Computed values

amorphous In-Ga oxide (In:Ga = 2:1), In atom (bonded to 6 O; 3.85 Å from the defect) at an O vacancy with one H 2.6 Å away (charge -1; as H on metal; the missing O was bonded to 3 In and 1 Ga; the metals nearest to the vacant site are In at 1.7 Å, Ga at 2.2 Å, In at 2.2 Å, Ga at 2.5 Å and Ga at 3.5 Å)
functional: r²SCAN
remark: not checked against measurements; a learned potential made the glass; metals trap two of the electrons, and in HSE06 such forms are almost never as stable as charge +1; without the cell's charged background, about 0.2 eV higher per unit of positive charge; with the core hole its sign may differ
initial-state In 1s binding-energy shift (relative to its element's mean in the defect-free film): -0.13 eV
initial-state In 1s binding-energy shift (relative to the same atom without the defect): -0.10 eV

interstitial O near a-SiO$_{2}$ on a-InGaZnO$_{4}$, model 2, 5.2 Å into the amorphous InGaZnO4 from interface 2, bonded to 1 O at charge +2, bonded to 1 Si + 2 Zn at charge -2
functional: TASK
remark: one site in one model; a metastable level in HSE06; the glass itself may hold the carrier; the defect moves or rebonds away from this site; its depth differs with its charge; the same calculation in HSE06 missed its lab check
transition level above valence band of amorphous InGaZnO4 (0/-1): 0.30 eV